Calculated properties

DFT-PBEsol predicts that Y2Sc2CSb2 (I4/mmm) (remark: without LO-TO splitting) has a top zone-centre optical mode of 506 cm⁻¹.

MACE-MPA-0 (machine-learned potential) gives Pd₁₄BiPbAs₄ (Cmmm) a mean atomic volume of 17 Å³ per atom.

PET-OMat-S (machine-learned potential) predicts that PbCdSn₂TeSe₃ (Pmmm) has a mean atomic volume of 29 Å³ per atom.

DFT-HSE06 predicts that a neutral indium-site vacancy in Ca₃PdIn₃Ge₂ (P31m) (27-atom supercell) has a mean density of states in a window of roughly ±0.4 eV centred on EF of 0.332 states/eV per atom.

MACE-MPA-0+D3(BJ) (machine-learned potential) gives La₂Sc₂N₂O₃ (Cm) a bulk elastic modulus of 108 GPa.

DFT (LDA) gives the (111) facet of vacancy-ordered double perovskite cesium hexachlorotellurate(IV) (18.1 Å slab) a calculated min. direct gap of 2.691 eV.

DFT (LDA) gives a neutral scandium-site vacancy (10-fold site) in Sc₂CoSi₂ (C2/m) (vs. pure elements, 30 atoms/cell) (remark: doubtful: it includes the strain energy of another functional's geometry) a formation enthalpy of 4.1 eV.

vdW-DF predicts that ordered Ca₂Mg₀.₅Cd₀.₅PAs (Cm) has a calculated band-gap energy of 1.3 eV.

DFT-PBEsol gives a (110) film of ZrNi₂Ga (roughly 8 Å in thickness, outermost Ga sites occupied by Ge) a mean density of states in a window of roughly ±0.2 eV centred on EF of 0.684 states/eV per atom.

PET-OMat-S (machine-learned potential) gives Ca₂AuGa (P4/mmm) a lowest optical phonon frequency at Γ (imaginary shown as negative) of 78.27 cm⁻¹.

DD-RSH-CAM gives sodium incorporated on the lead sublattice in β-plumbous oxide (on 1 of 16 sublattice sites) a largest atomic spin magnetic moment of 0.212 Bohr magnetons.

optB88-vdW predicts that Ti₂VSi₂Ge (Cmmm) has a mean density of states in a window of roughly ±0.2 eV centred on EF of 0.619 states/eV per atom.

DFT (LDA) predicts that the (101) surface of Zr5Fe4Rh (P4/mmm) (6.2 Å film) has a mean density of states in a window of roughly ±0.2 eV centred on EF of 1.115 states/eV per atom, a spin polarisation near the Fermi level of -15.28 % and a largest atomic spin magnetic moment of 2.265 Bohr magnetons.

DFT-HSE06 gives a (001) film of Fe2Pd6Ag (about 8 Å thick (on the ordered crystal's own axes), with Co for the outermost Fe) a magnetic moment of 0.7 Bohr magnetons per atom.

MS-PBEl gives the (001) surface of BaAsF (Cmcm) (10.7 Å film) (remark: doubtful: it includes the strain energy of another functional's geometry) a surface energy per unit area of 0.3 J m⁻².

RS-DDH predicts that ordered In₀.₂₅Al₀.₇₅As₀.₂₅Sb₀.₇₅ (Amm2) has a calculated maximum gap around the Fermi energy of 0.873 eV and a calculated highest occupied to lowest unoccupied eigenvalue gap of 0.873 eV.

PBEsol+DMFT gives VMoPt₁₄ (P4/mmm) a largest paramagnetic-state d-shell local moment at long times of 0.773 Bohr magnetons and a largest instantaneous d-shell magnetic moment of 2.021 Bohr magnetons.

DFT-r2SCAN gives RbIF (I4/mmm) a lattice parameter a of 4.178 Å, a lattice constant c of 20.97 Å, a crystallographic density Dx of 4.199 g/cm³, an average distance from each atom to its closest neighbor of 2.660 Å and a min. internuclear distance of 2.625 Å.

r2SCAN+SOC gives a neutral Ti vacancy (7-fold site) in Ti5Sn4 (P63/mcm) (36-atom cell) a mean density of states in a window of roughly ±0.4 eV centred on EF of 0.779 states/eV per atom.

DFT-HSE06 predicts that gold incorporated on the iridium sublattice (site 3 of 3) in Ca₂Ir₅B₄ (Fmmm) (on 1 of 15 sublattice sites) has a ΔE_sub of 1.8 eV.

HSE12s predicts that Pd₆CuGa₅(001) surface (P2/m) (18.4 Å slab) (remark: doubtful: it includes the strain energy of another functional's geometry) has a surface energy per unit area of 1.0 J m⁻².

SevenNet-l3i5 (machine-learned potential) predicts that ordered Na₀.₂₅Li₀.₇₅O (C2/m) has a Voigt–Reuss–Hill shear modulus of 27.02 GPa, an isotropic Young's modulus in the Voigt–Reuss–Hill (VRH) scheme of 68.11 GPa, a maximum zone-centre phonon frequency ω_max of the modelled cell of 862.6 cm⁻¹, an enthalpy of mixing ΔH_mix from the P63/mmc end members LiO and NaO of 46.63 meV per atom, a Poisson's ratio (Voigt–Reuss–Hill average) of 0.261 and an aggregate compressional wave velocity VP of 6.182 km s⁻¹.

PET-OMat-S (machine-learned potential) predicts that a neutral aluminum-on-germanium antisite in Pd₇AlGe₂ (I4/mmm) (vs. pure elements, 30 atoms/cell) has a formation enthalpy of -0.5 eV.

PBEsol+DMFT predicts that VRh₂Ga(100) surface (I4/mmm) (3.9 Å slab) has a largest paramagnetic-state d-shell local moment at long times of 1.013 Bohr magnetons, a largest instantaneous d-shell magnetic moment of 2.080 Bohr magnetons and a quasi-particle mass in units of the bare band mass of 1.906.